PBEsol run on vacancy-compensated Nd-doped HfO2 in the antipolar Pbca structure, 6.25% Nd on cation sites, 1.56% V_O on O sites, epitaxially strained to the (111) plane of the polar phase at 0% biaxial strain, in its own lowest-energy orientation, single Hf30Nd2O63 SQS (remark: not checked against measurements) finished: shortest pseudocubic lattice parameter = 5.021 angstrom, middle pseudocubic lattice parameter = 5.081 angstrom, long-axis lattice parameter of the pseudocubic cell = 5.243 angstrom
PBEsol run on Sn-substituted ZrO2 with the tetragonal P42/nmc structure and an Sn cation fraction of 6.25%, epitaxially strained to the (001) plane of the polar phase at -2% biaxial strain, in its own lowest-energy orientation, single Zr30Sn2O64 SQS (remark: not checked against measurements) finished: shortest pseudocubic lattice parameter = 4.947 angstrom, middle pseudocubic lattice parameter = 5.158 angstrom, long-axis lattice parameter of the pseudocubic cell = 5.214 angstrom
r2SCAN+rVV10 run on Ba-substituted polar orthorhombic Hf0.5Zr0.5O2 with Ba on 3.12% of cation sites and 1.56% of the O sites vacant to compensate it, epitaxially strained to the (001) plane of the polar phase at +1% biaxial strain, in its own lowest-energy orientation, single Zr16Hf15BaO63 SQS (remark: not checked against measurements) finished: shortest pseudocubic lattice parameter = 5.024 angstrom, middle pseudocubic lattice parameter = 5.093 angstrom, long-axis lattice parameter of the pseudocubic cell = 5.325 angstrom